Calculated properties

* Co2Ni8PdPt [#12]: DFT (r2SCAN) heat of formation -0.01 eV per atom
* AlGa7Se7Te [#156]: HSE06+D3 calculated direct band gap 1.553 eV
* As3InTi4 [#194], biaxially strained by +3% in the (11-20) plane: DFT (r2SCAN) perpendicular strain ε⊥ along the (11-20) normal -2.503 %
* ordered Si0.5Ge0.5 [#164]: AM05 lowest optical phonon frequency at Γ (imaginary shown as negative) 61.64 cm^-1
* AgAu3In4O8 [#166]: r2SCAN+D3(BJ) (remark: doubtful: it includes the strain energy of another functional's geometry) heat of formation -1.24 eV per atom
* GaHg2NaO4 [#121]: MACE-MPA-0 (machine-learned potential) compression modulus 69 GPa
* CrVMoN3 [P3m1]: SevenNet-0 (machine-learned potential) lowest optical phonon frequency at Γ (imaginary shown as negative) 40.79 cm^-1
* Bi2GaSbTe6 [Pm], Pm order with 30% unlike pairs: r2SCAN+rVV10 lattice constant a 7.431 Å, unit-cell edge length b 4.237 Å, c 10.60 Å, calculated density 6.991 g/cm³, nearest-neighbor distance averaged over all atoms 2.932 Å